Simulation summary

surface-hydroxylated m-HfO2(001) (7.6 OH_br/nm²), Hf atom (in Cl2HHfO; bonded to O and 2 Cl, and to 3 O of the surface) of the adsorbed product of the step O-HfCl3* + H2O → O-HfCl2(OH)* + HCl (earlier: HfCl4 binds at O-H and loses Cl as HCl), adsorbate coverage of 0.95 per nm²
functional: r2SCAN+rVV10
remark: the product may have lower forms
bond length Hf-O: 2.04 Å
shortest bond length Hf-Cl: 2.39 Å
longest bond length Hf-Cl: 2.43 Å
shortest bond length Hf-O (to the surface): 2.07 Å
longest bond length Hf-O (to the surface): 2.14 Å
height above the adsorbate-free surface's top heavy atom: 1.0 Å

α-cristobalite SiO2(101) with 4.9 single silanols per nm², reaction O-Co(EtCp)* + H2O → O-Co(OH)* + EtCpH (co-reactant's ligand exchange; following O-H* + Co(EtCp)2 → O-Co(EtCp)* + EtCpH; the grafted Co is bonded to one O and one OH of the surface), 1.63 nm² cell
functional: rev-vdW-DF2//r2SCAN+rVV10
remark: not checked against measurements
reaction energy (from the separated reactants to the separated products): 0.77 eV
reaction energy (from the separated reactants to the adsorbed products, before desorption): -0.34 eV
desorption energy of the gaseous product: 1.12 eV

Si28B6P4O75 glass (a borophosphosilicate with Si, B and P in the atomic proportions 14:3:2), reaction P-O + HCl → P-Cl + H-O of one molecule with one P-O bond, one representative 1.56 Å P–O bond in a 138° P–O–Si linkage, with 4 O ligands on the attacked P and 1 P and 1 Si on the leaving O
functional: PBE0-D3(BJ) on r2SCAN+rVV10 geometries
remark: the glass is a bond-switching model
calculated gap of the cell at Γ (before the molecule comes): 7.73 eV
calculated gap of the cell at Γ (with the molecule beside it, before it reacts): 7.73 eV
calculated gap of the cell at Γ (at the transition state): 5.84 eV
calculated gap of the cell at Γ (in the product): 7.74 eV

Al(C2H5)2Cp adsorbed on Al/Cu-terminated η2-CuAl(001) (axes b < c < a)
functional: optB88-vdW//rev-vdW-DF2
remark: the same calculation in rev-vdW-DF2 missed its lab check; an adsorbate's ring lies on the surface, and has nearly left its metal
formation energy (against Al(C2H5)2Cp(g)): -1.75 eV
formation energy (against Al(s), CH4(g) and H2(g)): 6.66 eV